TiN(111) with a full O layer on the sites of the next N layer and one third of the O terminated by H, versus amorphous HfO$_2$ (6.7 OH/nm²), initial uptake of MoO2Cl2 after the inhibitor butanethiol (100 Pa; a full layer wherever it stays), p$_{precursor}$ = 10 Pa
functional: transition-state theory on rev-vdW-DF2//r2SCAN+rVV10 (no better than guessing on published processes)
remark: this method missed its lab check on sticking probabilities; first steps on ideal surfaces, not a film's selectivity; one patch of a glass that a learned potential made; the limits are for a further step that takes 1 s or no time; this approach missed its lab check on selectivity; uptake on oxidised TiN is rough
lower bound on log₁₀(r_TiN,ox/r_HfO$_2$) for oxidized TiN at 250 °C: -1.7
upper limit of log10 of the uptake rate on oxidised TiN over that on HfO$_2$ at 250 °C: 4.9